Simulation summary

Task: estimate the r²SCAN result for Sc4Ru2PdGa (R-3m).
Answer: g(E_F) 0.35 per eV per atom

Q: What does r²SCAN give for La2CoSn4 (Amm2)?
A: The g(E_F) is 0.40 per eV per atom.

Q: What does r²SCAN give for La6InSi2 (Immm)?
A: The g(E_F) is 0.78 per eV per atom.

Q: What does r²SCAN give for Hf2GeSb (P6_3/mmc)?
A: The g(E_F) is 0.52 per eV per atom.

Task: estimate the r2SCAN+rVV10 result for La4IrAsSe2 (P2/m).
Answer: g(E_F) 0.77 per eV per atom

Q: What does r²SCAN give for MgZrAu4 (Cmmm)?
A: The g(E_F) is 0.33 per eV per atom.

Q: What does r²SCAN give for HoTi2Ga4 (I4/mmm)?
A: The g(E_F) is 0.51 per eV per atom.

Task: estimate the r²SCAN result for Y5Ru3 (C2/m).
Answer: g(E_F) 0.57 per eV per atom

Q: What does r²SCAN give for Sc3AlO (Cmmm)?
A: The g(E_F) is 0.49 per eV per atom.

Task: estimate the r²SCAN result for Ca3Pt4In7 (C2/m).
Answer: g(E_F) 0.38 per eV per atom

Task: estimate the r²SCAN result for PrAuAl (Pnma).
Answer: g(E_F) 0.75 per eV per atom

Q: What does r²SCAN give for La5Cu4Zn (P4/mmm)?
A: The g(E_F) is 0.81 per eV per atom.

Task: estimate the r²SCAN result for Y3Mg3Rh2Cu (P-62m).
Answer: g(E_F) 0.65 per eV per atom

Task: estimate the r²SCAN result for Sc4Pd2CuIn (R-3m).
Answer: g(E_F) 0.60 per eV per atom

Q: What does r²SCAN give for Pd6AlSn (P4/mmm)?
A: The g(E_F) is 0.65 per eV per atom.

Task: estimate the r²SCAN result for LaIrPdSn2 (P4/nmm).
Answer: g(E_F) 0.57 per eV per atom